Computed values

Q: What does HSE06-D3(BJ)//r²SCAN+rVV10 give for the reaction Zr(tfac)3* + F* → Zr vacancy + ZrF(tfac)3(g) (tfac = trifluoroacetylacetonate) at a top Zr atom (originally bonded to 6 F) on (100)-oriented β-ZrF4 surface (simulation cell with a 1.54 nm² cross-section parallel to the surface) (remark: not checked against measurements; a state may be metastable; crowded by its periodic images)?
A: The desorption energy of the etch product is 3.43 eV.

Task: estimate the r²SCAN molecular dynamics result for the recoil ejection of O from the surface of Cl-covered monoclinic HfO2(-111) with 2.3 terminal (on-top) and 6.9 bridging Cl per nm² (13.65 eV O recoil perpendicular to and away from the surface, site 3.14 Å below the outermost atom, 4 O–Hf surface bonds, cell area 1.31 nm², 0 K, one run).
Answer: magnetic moment within the O's atomic spheres (at 4.25 fs) 0.00 μB, magnetic moment within the O's atomic spheres (at 8.78 fs) 0.00 μB, magnetic moment within the O's atomic spheres (at 13.02 fs) 0.00 μB, magnetic moment within the O's atomic spheres (at 19.13 fs) 0.25 μB, magnetic moment within the O's atomic spheres (at 26.32 fs) 0.00 μB and magnetic moment within the O's atomic spheres (at 32.56 fs) 0.00 μB

Q: What does HISS give for substitutional N at the O site in a-InGaZnO with In:Ga:Zn = 2:2:1 (on a host O site, original nearest neighbours Ga (1.85 Å), Ga (1.86 Å) and In (2.25 Å)) (remark: a learned potential made the glass; not checked against measurements, and a related check on crystals missed; a single hole may be bound too weakly; one site in one model)?
A: The transition level below conduction band (+1/0) is 1.32 eV and the transition level above valence band (+1/0) is 2.06 eV.

Q: What does binary-encounter-Bethe (BEB) theory on Hartree-Fock orbitals with an ωB97M-V threshold give for gaseous BMe2(dmae) (name: (2-dimethylaminoethoxy)dimethylborane) (remark: this method missed its lab check)?
A: The peak total electron-impact ionization cross section is 21.4 Å².

Task: estimate the binary-encounter-Bethe (BEB) theory on G0W0 levels//ωB97X-D3(BJ) result for gaseous Zr(OtBu) (name: (tert-butoxo)zirconium) (remark: not checked against measurements).
Answer: total electron-impact ionization cross section at 8 eV 1.83 Å², total electron-impact ionization cross section at 10 eV 3.43 Å², total electron-impact ionization cross section at 12 eV 4.78 Å², total electron-impact ionization cross section at 15 eV 7.02 Å², total electron-impact ionization cross section at 20 eV 11.1 Å² and total electron-impact ionization cross section at 30 eV 16.3 Å²

Task: estimate the TASK on r²SCAN+rVV10 geometries result for a shorted capacitor of polar (Pca21) ZrO2 (001) between Mo(110) electrodes (8 cation planes thick, bcc Mo strained to fit the film, abrupt single-domain model, polarization counted from cubic fluorite, with 1/2 H added for each outermost cation at its top interface, polarized away from the top interface) (remark: not checked against measurements).
Answer: out-of-plane electric field in the film (negative if it opposes the polarization) -0.9 MV/cm

Task: estimate the HSE06 ΔSCF on r²SCAN+rVV10 geometries result for a C atom (in C7H12HfNO; bonded to H, 2 C and Hf; one of 5 alike) of the adsorbed product of the step O-Hf(C5H5)(NMe2)2* + H2O → O-Hf(C5H5)(NMe2)(OH)* + HNMe2 (earlier: HfCp(NMe2)3 binds at O-H and loses NMe2 as HNMe2) on hydroxylated hexagonal La2O3(0001), with 10.0 OH per nm² (coverage 0.83 per nm²) (remark: its lab check passed, but had no case like this; one of several forms of this termination; the surface is metastable, as it has a lower form; the product may have lower forms; a little less sure, as it converged slowly).
Answer: core-level C 1s binding energy (from the vacuum level of the adsorbate-free surface, calibrated to one measured line) 288.47 eV

Q: What does LAK with a full core hole on r²SCAN geometries give for an O atom (neighbours Ga at 1.87 Å (which has 4 O), Ga at 1.91 Å (4 O), Ga at 1.93 Å (4 O); 1.81 Å from the defect) at an O vacancy (charge +2; the missing O was bonded to 2 Ga and 2 Zn; nearest metals Ga at 2.2 Å, Ga at 2.4 Å, Zn at 2.5 Å, Zn at 2.7 Å and Ga at 3.0 Å) in amorphous Ga-Zn-O with Ga:Zn = 5:1 (remark: such values missed their lab check; a learned potential made the glass; includes a lasting rearrangement of the glass)?
A: The shift of the onset of the O K-edge absorption (relative to the same atom without the defect) is 0.32 eV and the shift of the centroid of the O K-edge absorption (relative to the same atom without the defect) is -0.64 eV.

Task: estimate the HSE06 result for an O vacancy in the interfacial region of orthorhombic Hf0.5Zr0.5O2(100) on amorphous Al2O3 (5.9 Å into orthorhombic Hf0.5Zr0.5O2 from interface 1, site bonded to 1 Hf + 2 Zr) (remark: one site in one model; this method missed its lab check).
Answer: isotropic Zr-91 hyperfine coupling of the atom with the most spin (charge state +1) -113.3 MHz

Q: What does HSE06 give for C on Si's site next to Pt on Si's site in diamond cubic Si (Fd-3m) (net spin 0 μB at charge 0 and 1 μB at charge -1) (remark: such barriers missed their lab check, and real ones can be far lower)?
A: The Marcus capture barrier (electron capture at charge 0) is 0.02 eV and the Marcus capture barrier (hole capture at charge -1) is 1.61 eV.

Q: What does r²SCAN+rVV10 with HSE06 band edges give for interstitial Fe in rhombohedral Sb2Te3 (R-3m) (remark: a lower state may be missing; a further charge may be stable; this method missed its lab check)?
A: The lowest stable charge is 0.00 e.

Task: estimate the r2SCAN result for an O atom (neighbours Ga at 1.87 Å (which has 4 O), Zn at 1.88 Å (3 O), In at 2.07 Å (5 O); 3.83 Å from the defect) at an O vacancy (charge 0; the missing O was bonded to 2 In, 1 Ga and 1 Zn; nearest metals In at 1.8 Å, Zn at 1.9 Å, In at 2.3 Å, Zn at 3.2 Å and Ga at 3.2 Å) in amorphous In-Ga-Zn oxide (In:Ga:Zn = 1:3:2) (remark: not checked against measurements; a learned potential made the glass; includes a lasting rearrangement of the glass; with the core hole its sign may differ).
Answer: initial-state O 1s binding-energy shift (relative to its element's mean in the defect-free film) -0.32 eV and initial-state O 1s binding-energy shift (relative to the same atom without the defect) -0.63 eV

Task: estimate the r2SCAN result for a Zn atom (neighbours O at 1.94, 2.02, 2.18 and 2.22 Å; nearest metal Zn at 2.78 Å; 3.61 Å from the defect) at an O vacancy holding one H (charge 0; as H on metal; the missing O was bonded to 1 Ga and 3 Zn; nearest metals Zn at 1.7 Å, Zn at 2.0 Å, Ga at 2.2 Å, Zn at 2.7 Å and Zn at 3.0 Å) in amorphous Ga-Zn-O with Ga:Zn = 1:1 (remark: a learned potential made the glass; it may ionize in a larger cell; this form is never the stable one in HSE06).
Answer: net s spin on the atom (in its PAW sphere) 0.066 electrons, net p spin on the atom (in its PAW sphere) 0.039 electrons and net d spin on the atom (in its PAW sphere) 0.009 electrons

Q: What does a mean-field microkinetic model on RPBE//rev-vdW-DF2 (worse than guessing on published processes) give for ABC-type thermal ALD of Ir on Ir(111) (A = Ir(C2H4)2Cp, B = O2, C = NH3) (doses: 10 Pa for 2 s then 100 Pa for 10 s then 100 Pa for 10 s, with 5 s purges) (remark: this model missed its lab check; the model has no sink for the precursor's carbon, so any that stays limits growth; etching; that may be false, as this functional puts deposition too far uphill; not yet steady; etching may be this functional's error)?
A: The net Ir growth per cycle (200 °C) is -260 atoms/nm².

Q: What does DD-PBE0 on HSE06 geometries give for a substitutional calcium impurity at the gallium site next to a substitutional calcium impurity at the gallium site (CaGa–CaGa) in gallium(III) nitride (charge -1, spin 1/2, about Cs symmetry, nucleus: N with 2 Ga at 1.91 Å and 2 Ca at 2.24 to 2.29 Å, with the most spin)?
A: The isotropic ¹⁴N hyperfine coupling a is 20.3 MHz, the axial ¹⁴N hyperfine coupling b (A∥ = a + 2b) is 36.4 MHz, the quadrupole coupling eQVzz/h of ¹⁴N is 5.06 MHz and the net spin on the atom (in its Voronoi cell) is 0.793 electrons.

Task: estimate the HSE06 on r²SCAN geometries result for an O atom (bonded to 1 In and 2 Ga; 3.70 Å from the defect) at an O vacancy (charge 0; the missing O was bonded to 2 In and 1 Ga; nearest metals Ga at 1.5 Å, In at 2.4 Å, In at 2.5 Å, Zn at 2.9 Å and Ga at 2.9 Å) in non-crystalline In–Ga–Zn oxide with [In]:[Ga]:[Zn] = 2:3:1 (remark: such values missed their lab check; a learned potential made the glass).
Answer: quadrupole coupling C_Q of ¹⁷O 5.07 MHz